DFT results

MgPt(CN)2 (Amm2) was studied in r²SCAN, where its magnetic moment per atom equals 0.0 μB per atom.

Within HSE, trigonal Ba1 Bi1 F6 K1 (P3) is found to have a magnetic moment per atom of 0.0 μB per atom.

hexagonal Ag1 Au1 Ba2 Bi2 (P-6m2) was studied in r²SCAN, where its magnetic moment per atom equals 0.0 μB per atom.

Nd2O3 (Pmmn) was studied in r²SCAN (remark: 4f moments left out), where its magnetic moment per atom equals 0.0 μB per atom.

Within GGA-PBE, hexagonal H1 Sb3 Sr5 (P6_3/mcm) is found to have a magnetic moment per atom of 0.0 μB per atom.

Within r²SCAN+rVV10, monoclinic Ba1 Ca1 P6 (Cm) is found to have a magnetic moment per atom of 0.0 μB per atom.

Within r²SCAN, orthorhombic B2 Fe1 W2 (Immm) (remark: the magnetic order is undecided) is found to have a magnetic moment per atom of 0.0 μB per atom.

Within HSE, hexagonal Ag1 Bi1 F4 (P-6) is found to have a magnetic moment per atom of 0.0 μB per atom.